HSE06 hybrid DFT gives tetragonal CaNiO (P42/mmc, tetragonal) a minimum optical phonon frequency ω_min at the Γ point (imaginary modes negative) of 87.49 cm^-1.
PET-OMat-S (machine-learned potential) gives tetragonal TaNi3AlGa (P4mm, tetragonal) a minimum optical phonon frequency ω_min at the Γ point (imaginary modes negative) of 99.24 cm^-1.
HSE06+D3(BJ) gives triclinic C5H5N3O (P-1, triclinic) (external pressure of 8 GPa) a minimum optical phonon frequency ω_min at the Γ point (imaginary modes negative) of 72.39 cm^-1.
DFT-LDA predicts that MgScIr4 (F-43m) has a minimum optical phonon frequency ω_min at the Γ point (imaginary modes negative) of -41.38 cm^-1.
PET-OMat-S (machine-learned potential) gives tetragonal LaZnNb2O7Cl (P4/mmm, tetragonal) a minimum optical phonon frequency ω_min at the Γ point (imaginary modes negative) of -120.7 cm^-1.
PET-OMat-S (machine-learned potential) gives tetragonal YSc2In2N5 (I4/mmm, tetragonal) a minimum optical phonon frequency ω_min at the Γ point (imaginary modes negative) of 89.18 cm^-1.
DFT (PBEsol) gives Sc5Sb4S (I4/mmm) a minimum optical phonon frequency ω_min at the Γ point (imaginary modes negative) of 42.07 cm^-1.
DFT (PBEsol) predicts that cubic ReMo3O12 (Im-3m, cubic) has a minimum optical phonon frequency ω_min at the Γ point (imaginary modes negative) of -143.3 cm^-1.
HSE06 hybrid DFT predicts that hexagonal Ti2ZrC (P63/mmc, hexagonal) has a minimum optical phonon frequency ω_min at the Γ point (imaginary modes negative) of 32.07 cm^-1.
MACE-MPA-0 (machine-learned potential) predicts that tetragonal HoAs2O4I (P4/mmm, tetragonal) has a minimum optical phonon frequency ω_min at the Γ point (imaginary modes negative) of -228.7 cm^-1.
rVV10 predicts that monoclinic C2H4N2S2 (P21/c, monoclinic) has a minimum optical phonon frequency ω_min at the Γ point (imaginary modes negative) of 50.62 cm^-1.
DFT (PBEsol) gives rhombohedral CsLaS2 (R-3m, rhombohedral) (+1.6% (11-20) biaxial strain) a minimum optical phonon frequency ω_min at the Γ point (imaginary modes negative) of 50.08 cm^-1, a one-third of the trace of the high-frequency dielectric tensor of 4.905 and a static refractive index n(0) averaged over directions of 2.215.
MACE-MPA-0 (machine-learned potential) gives hexagonal TiIrGe (P-6m2, hexagonal) a minimum optical phonon frequency ω_min at the Γ point (imaginary modes negative) of 91.77 cm^-1.
DFT (PBEsol) gives tetragonal Pd2CuGa (P4/mmm, tetragonal) a minimum optical phonon frequency ω_min at the Γ point (imaginary modes negative) of 115.8 cm^-1.
DFT (PBEsol) predicts that hexagonal ordered Na0.75Li0.25AlC (P-6m2, hexagonal) has a minimum optical phonon frequency ω_min at the Γ point (imaginary modes negative) of -176.4 cm^-1.
BEEF-vdW gives monoclinic SbAsTe3 (C2/m, monoclinic) a minimum optical phonon frequency ω_min at the Γ point (imaginary modes negative) of -58.07 cm^-1.
r2SCAN meta-GGA gives tetragonal MgAu2SiSe4 (I-42m, tetragonal) a minimum optical phonon frequency ω_min at the Γ point (imaginary modes negative) of -40.02 cm^-1.
PET-OMAD-S+D3(BJ) (machine-learned potential) predicts that rhombohedral C12H12CrO6 (R3, rhombohedral) has a minimum optical phonon frequency ω_min at the Γ point (imaginary modes negative) of 51.49 cm^-1.
BLYP predicts that tetragonal RbCdCl2Br (P4/mmm, tetragonal) has a minimum optical phonon frequency ω_min at the Γ point (imaginary modes negative) of -33.18 cm^-1.
rVV10 gives rhombohedral PbZnTe2 (R3m, rhombohedral) (-1% (0001) biaxial strain) a minimum optical phonon frequency ω_min at the Γ point (imaginary modes negative) of 21.13 cm^-1.
SevenNet-l3i5 (machine-learned potential) predicts that orthorhombic BaAgAlGa2 (Imm2, orthorhombic) has a minimum optical phonon frequency ω_min at the Γ point (imaginary modes negative) of 42.60 cm^-1.
PBEsol+U gives LiNiO6I (P312) a minimum optical phonon frequency ω_min at the Γ point (imaginary modes negative) of 185.5 cm^-1.
HSE06 hybrid DFT predicts that cubic uranium trisilicide (Pm-3m, cubic) (+0.5% (001) biaxial strain) has a minimum optical phonon frequency ω_min at the Γ point (imaginary modes negative) of 187.3 cm^-1.
optB88-vdW predicts that KIrS2 (R-3m) has a minimum optical phonon frequency ω_min at the Γ point (imaginary modes negative) of 118.1 cm^-1.